Calculated properties

HSE06 on r2SCAN geometries gives an O atom (neighbours Ga at 1.98 Å (which has 6 O), In at 2.06 Å (5 O), In at 2.09 Å (5 O); 3.71 Å from the defect) at an O vacancy holding one H (charge +1; as H on metal; the missing O was bonded to 1 In, 1 Ga and 2 Zn; nearest metals Zn at 1.9 Å, Zn at 2.0 Å, Ga at 2.9 Å, Ga at 3.0 Å and In at 3.7 Å) in amorphous In-Ga-Zn-O (In:Ga:Zn = 4:2:3) (remark: such values missed their lab check; a learned potential made the glass; includes a lasting rearrangement of the glass) a ¹⁷O C_Q of 5.84 MHz and an EFG tensor asymmetry of 0.77. optB88-vdW//rev-vdW-DF2 predicts that SiH3SiH adsorbed on Si-terminated Mo3Si(110) (remark: the same calculation in rev-vdW-DF2 missed its lab check; an adsorbate has partly split) has an E_f (vs. SiH4(g), H2(g)) of -1.50 eV. r2SCAN on rescaled PBEsol geometries gives a free-standing (0001) slab, 1.19 nm thick, of cobalt metal (P63/mmc) (6-layer slab at 300 K, current in the [11-20] direction) (remark: not checked against measurements; a lower magnetic state may have been missed) a Sharvin conductance per unit width with E_F shifted by -0.2 eV of 15.6 G₀/nm, a Sharvin conductance per unit width with E_F shifted by -0.1 eV of 15.0 G₀/nm, a Sharvin conductance per unit width with E_F shifted by +0.1 eV of 16.9 G₀/nm and a Sharvin conductance per unit width with E_F shifted by +0.2 eV of 18.2 G₀/nm. ωB97M-V//ωB97X-D3(BJ) gives the gas-phase ion-pair formation e⁻ + MoCp(allyl) → MoCp⁺ + allyl⁻ + e⁻ (remark: not checked against measurements; a ground state's spin is unsure) a thermochemical onset at 0 K of 9.02 eV. HSE06 (partly with r2SCAN force constants) + T-matrix and Boltzmann transport gives As on Si's site in β-Si3N4 (P63/m) (charge +1, no free-carrier scattering, 1e20 defects/cm³, averaged over directions) (remark: the same calculation in r2SCAN missed its lab check on dopants that give free carriers; the defect's scattering is probably a little low; this method makes the pure crystal's conductivity far too high) a lattice thermal conductivity (LTC) at T = 200 K of 171 W/(m K), a lattice thermal conductivity (LTC) at T = 400 K of 88.1 W/(m K) and a lattice thermal conductivity (LTC) at T = 600 K of 60.2 W/(m K). r2SCAN+rVV10 on rescaled PBEsol geometries gives a foreign Ru atom on the (111) crystal face of copper (Fm-3m) (substitutional Ru on a first-layer Cu site at the base of the {100}-microfaceted (A) step of unreconstructed (557), terrace width 12.4 Å, Ru spacing 7.6 Å along the step) a magnetic moment on the Ru atom of 0.8 Bohr magnetons. HSE predicts that the C_N defect in boron nitride (F-43m) (charge 0, spin 1/2, about C3v symmetry, nucleus: B with 4 N at 1.56 to 1.58 Å, 4.03 Å from the atom with the most spin, mean of 3 alike) (remark: in a test radical the isotropic part was over 25% off the all-electron value) has an a_iso(¹¹B) of 3.69 MHz and a dipolar hyperfine coupling T of ¹¹B (A∥ = a_iso + 2T) of 1.80 MHz. r2SCAN+rVV10 predicts that a shorted FeCAP made of (001)-oriented Pca21 Hf0.5Zr0.5O2 and W(110) electrodes (8 cation planes thick, ordered alloy, bcc W strained to fit the film, abrupt single-domain model, polarization counted from cubic fluorite, with 1/2 O added for each outermost cation at its top interface, polarized toward the top interface, at the interface that the polarization points toward) (remark: not checked against measurements) has an interfacial Hf–W contact density (Hf in the film, W in the electrode) of 13.9 per nm², a smallest interatomic separation between film-side Hf and electrode-side W of 2.91 angstrom and a mean contact distance d(Hf_film–W_electrode) of 3.38 angstrom.